Crystal; Space group; Method; Average distance from Na to its 18 nearest neighbors [Å]
RbNaLi2O2; Pmn21; GGA-PBEsol; 3.316